Q: What does r2SCAN give for CaV2As2O10 in Fdd2?
A: The net magnetization is 0.1 μ_B/atom.

Task: estimate the PBE result for Hf<sub>3</sub>NbO<sub>8</sub> in P-4m2 (+2% equibiaxial strain in (001), other strain components zero).
Answer: average in-plane stress (tensile positive) 10.82 GPa

Q: What does LDA give for Sc₂AlBi₃ in P6̄m2, No. 187?
A: The DOS within ~0.2 eV of E<sub>F</sub> is 0.383 states/eV per atom.

Task: estimate the PET-OMat-S (machine-learned potential) result for PtPdSi<sub>2</sub> in Pm.
Answer: formation energy -0.6 eV atom⁻¹